First-principles data

formula & symmetry & functional & cell volume per atom [Å³ per atom] \\
\hline
RhPdAgO$_{4}$ & Imma & DFT (r2SCAN) & 12.3 \\
Cr$_{2}$Mg$_{3}$O$_{8}$ & C222$_{1}$ & r2SCAN+U & 10.9 \\
Ba$_{8}$PN$_{2}$ & C2/m & r2SCAN+rVV10 & 52.2 \\
PdNi$_{5}$Se$_{12}$ & C2/m & r2SCAN+rVV10 & 19.0 \\
CoAgF$_{4}$ & P2$_{1}$/c & r2SCAN+U & 12.6 \\
C$_{18}$H$_{30}$F$_{2}$O$_{2}$P$_{2}$ & P-1 & r2SCAN+rVV10 & 8.5 \\
Pd$_{2}$Ni$_{2}$Zr$_{2}$HfAs$_{4}$ & Pm & DFT (r2SCAN) & 17.2 \\
SrK$_{4}$Br$_{6}$ & R-3c & r2SCAN+rVV10 & 34.8 \\